{"formula": "LiAg(BF4)2", "sg": "P-3m1, no. 164", "xc": "r2SCAN meta-GGA", "computed electronic band gap [eV]": 4.64}
{"formula": "Ni14AlAs", "sg": "P4/mmm", "xc": "HSE06 hybrid DFT", "computed electronic band gap [eV]": 0.00}
{"formula": "CaZnCoF6 (calcium zinc cobalt fluoride)", "sg": "P-31c, no. 163", "xc": "HSE06 hybrid DFT", "computed electronic band gap [eV]": 5.15}
{"formula": "Co3(AsO4)2·8H2O", "sg": "C2/m", "xc": "r2SCAN+U+rVV10", "computed electronic band gap [eV]": 3.33}
{"formula": "Sr-Cu-Au-Ga compound Sr2Cu3AuGa4", "sg": "P-4m2, no. 115", "xc": "r2SCAN meta-GGA", "computed electronic band gap [eV]": 0.00}
{"formula": "Sr3HfV2O9", "sg": "C2", "xc": "HSE06 hybrid DFT", "computed electronic band gap [eV]": 2.22}
{"formula": "Ba3Ga10GeO20", "sg": "C2/m, no. 12", "xc": "HSE06 hybrid DFT", "computed electronic band gap [eV]": 4.71}
{"formula": "BaLaGe2 (barium lanthanum germanide)", "sg": "Cmcm, no. 63", "xc": "r2SCAN meta-GGA", "computed electronic band gap [eV]": 0.00}